[r²SCAN] tetragonal BaCo2N2 (space group I4/mcm): plasma frequency = 1.96 eV, rms Fermi velocity = 3.37 ×10⁵ m/s, resistivity times mean free path = 49.1 ×10⁻¹⁶ Ω m², lowest plasma frequency = 0.68 eV, highest plasma frequency = 2.35 eV, resistivity times mean free path along best axis = 36.1 ×10⁻¹⁶ Ω m²
[r²SCAN] orthorhombic Sm6Co2In (space group Immm): electrons per atom (filled shells, In 5p) = 2.4, band centre from the Fermi level (filled shells, In 5p) = -1.56 eV
[r²SCAN] triclinic YPtAg (space group P-1): field gradient Vzz (Y) = -2.93 ×10²¹ V/m², field gradient's asymmetry (Y) = 0.98, field gradient Vzz (Ag) = -3.33 ×10²¹ V/m², field gradient's asymmetry (Ag) = 0.74
[r2SCAN+U] monoclinic NaCo(SO4)2 (space group C2/m): net moment = 0.00 μB/atom
[r2SCAN+rVV10] triclinic C10H24AlN3 (space group P-1): bulk modulus = 12 GPa
[r2SCAN+rVV10] Y6BiSb3Se2 (space group C2/m): volume = 27.9 Å³/atom
[r²SCAN] monoclinic Hf2Pd2Ga3 (space group C2/m): field gradient Vzz (Hf) = -1.89 ×10²¹ V/m², field gradient's asymmetry (Hf) = 0.85, quadrupole coupling size (Hf) = 154 MHz, highest NQR line (Hf) = 30.5 MHz, field gradient Vzz (Pd) = -5.14 ×10²¹ V/m², field gradient's asymmetry (Pd) = 0.07
[r²SCAN] orthorhombic NiCu (space group Cmmm): mean Bader basin volume (Ni) = 11.1 Å³, mean Bader basin volume (Cu) = 10.8 Å³